Simulation summary

Task: estimate the WC result for the V(Zn)[0] defect (next to 4 Cd, 4 Pt and 4 Zn) in tetragonal Zn3CdPt3Li (space group P-4m2, No. 115) (32-atom supercell, referenced to the pure elements) (remark: doubtful: it includes the strain energy of another functional's geometry).
Answer: formation energy 0.75 eV

Q: What does PBE give for the (110) surface of MnFe (space group P4/mmm) (5.1 Å film) (remark: doubtful)?
A: The density of states within about 0.2 eV of the Fermi level is 2.442 states/eV per atom.

Q: What does PBEsol give for the Sb(As)[0] defect in trigonal Ga2InAsSb2 (space group P3m1, No. 156) (supercell size: 24 atoms)?
A: The density of states within about 0.4 eV of the Fermi level is 0.085 states/eV per atom.

Task: estimate the PBEsol result for the Si(Sb) defect (next to 3 Al and 1 In) in monoclinic AlIn4P3Sb2 (space group Cm, No. 8) (on 1 of 6 sublattice sites).
Answer: lattice constant a 7.340 Å, lattice constant b 4.245 Å, lattice constant c 17.68 Å, mean distance from the doped site to its 4 nearest neighbours 2.471 Å and change in volume per atom -1.967 %

Task: estimate the MACE-MPA-0+D3(BJ) (machine-learned potential) result for the Ta(Mo) defect (site 4 of 4) in trigonal Mo4S5Te3 (space group P3m1, No. 156) (on 1 of 16 sublattice sites).
Answer: substitution energy 0.07 eV

Q: What does PBEsol give for the (100) facet of tetragonal AlFe6AsN2 (space group I-42m, No. 121) (7.8 Å thick film)?
A: The work function is 4.00 eV.

Task: estimate the PBE result for the (010) facet of monoclinic AlGaIn2Sb4 (space group Cm, No. 8) (9.1 Å thick film).
Answer: surface energy 0.39 J/m2

Task: estimate the SevenNet-l3i5 (machine-learned potential) result for orthorhombic NiPdGe2 (space group Pmn2_1, No. 31) (remark: without LO-TO splitting).
Answer: highest zone-center phonon 241 cm-1